First-principles data

At the r²SCAN level, a CrB-type YGe(110) slab (terminated by Y over Ge) shows a shift of the outer Y atoms toward the vacuum, relative to the slab midplane of -0.23 angstrom. At the r²SCAN level, ScCrO4 in I41/amd shows a magnetic moment per atom of 0.17 μ_B/atom. At the r²SCAN level, a Zr3TaC4(210) slab in Pm-3m, no. 221 (terminated by Zr2C2 over ZrTaC2) shows a work function φ of 3.17 eV. At the r²SCAN level, a HfCoSi(001) slab in Pnma, no. 62 (terminated by Co over Si) shows a half the trace of the surface stress tensor (tensile positive) of 1.8 N/m. According to HSE06, migration of the Pd interstitial in wurtzite AlN (neutral) has a migration energy for two-dimensional diffusion in the (0 0 1) plane of 1.09 eV. According to r²SCAN, the complex formed by an interstitial H atom and an interstitial H atom in sinoite (Si2N2O) has a metastable (2+/+) thermodynamic transition level above the valence band edge of 2.70 eV. At the r²SCAN level, the (100) surface of LaMg3 in Fm-3m (ending in half a plane of Mg over LaMg) shows a shift of the outer Mg atoms toward the vacuum, relative to the slab midplane of -0.03 angstrom. In experiments on As2Te3 (C2/m), the cohesive energy is 2.64 eV per atom (heats of formation) and the formation enthalpy is -9 kcal/mol (298 K). In experiments on As2Te3 (monoclinic, C2/m), the density is 6.25 g/cm³. At the r²SCAN+rVV10 level, beta′-As2Te3 shows an E_above_hull of 16 meV atom⁻¹, a cohesive energy (E_coh) of 2.72 eV atom⁻¹, a ρ of 6.18 g cm⁻³ and a ΔEf with SOC of 0.012 eV atom⁻¹.